Computed values

HSE06 hybrid DFT run on Zr2Pt2GaBi [I-42d], (101) surface, ending in ZrBi over Pt, from the bulk band edges finished: electron affinity = 3.08 eV
HSE06 hybrid DFT run on Ir3Si7 (1 1 0) surface [No. 229], outermost layer IrSi, subsurface Si, from the bulk band edges finished: electron affinity = 4.18 eV
r2SCAN+U run on CoFeO(PO4) [No. 62], (1 0 0) facet, outermost layer O, subsurface Fe, from the bulk band edges finished: electron affinity = 5.87 eV
HSE06 hybrid DFT run on C16H20Cl2FeMnN6O2 (0 1 -2) surface [No. 2], outermost layer HN, subsurface a half layer of H, CH and C3H, from the bulk band edges finished: electron affinity = 1.90 eV
HSE06 hybrid DFT run on Ag2CuAsS4 (0 0 1) surface [No. 82], outermost layer Cu (out of AgCu), subsurface 2 S, from the bulk band edges finished: electron affinity = 4.45 eV
HSE06 hybrid DFT run on NaTb(SO4)2·H2O (11-20) surface [No. 152], outermost layer 2 H, subsurface O (out of 3 O) and 2 O, from the bulk band edges (remark: 4f levels left out) finished: electron affinity = 0.53 eV
r2SCAN+rVV10 run on Ba4WN4Cl2 [P21/m], (101) surface, ending in Cl (out of BaCl) over half a plane of Ba, Ba (out of BaCl) and BaN2Cl, from the bulk band edges finished: electron affinity = 0.91 eV
r2SCAN+rVV10 run on Ge3Te2Se (10-10) surface [No. 156], outermost layer GeSe, subsurface GeTe, from the bulk band edges finished: electron affinity = 4.20 eV